DFT results

1. θ-Al2O3 (C2/m), vacancy of Al, charge -1, spin 1, on the Al site with 4 O at a mean 1.77 Å, about C2h symmetry, nucleus: Al with 4 O at 1.74 to 1.81 Å, 3.36 Å from the atom with the most spin, mean of 4 alike: r2SCAN on HSE06 geometries ²⁷Al CQ 7.36 MHz, net unpaired spin inside the atomic Voronoi polyhedron -0.001 electrons
2. clean (100) face of silicon with p(2×2)-ordered buckled dimers, band of the Si-Cl stretch of Cl bonded to Si (mixed with the motion of the slab's own bonds; one mode per cell) at the reacting site after the step SiMe3Cl → SiMe3* + Cl*, in-plane cell area of 1.2 nm²: GGA-PBEsol (remark: the product may have lower forms) avg. bond length (stretching bonds) 2.097 angstrom
3. molybdenum (Im-3m), (001)[100] shear loading, all other σij = 0: GGA-PBEsol (remark: not checked against measurements) critical engineering shear strain at the stress peak 24.5 %
4. amorphous InGaZnO4 with a low mass density of 4.75 g cm⁻³, O atom (bonded to 1 In, 1 Ga and 1 Zn; 2.91 Å from the defect) at interstitial H (charge -1; as a hydroxyl; nearest metals Zn at 2.4 Å, In at 2.5 Å, Zn at 2.5 Å, Zn at 2.9 Å and Ga at 3.1 Å): HSE06 on r2SCAN geometries (remark: such values missed their lab check; a learned potential made the glass; metals trap two of the electrons, and in HSE06 such forms are almost never as stable as charge +1) ¹⁷O NMR quadrupolar coupling parameter C_Q -4.61 MHz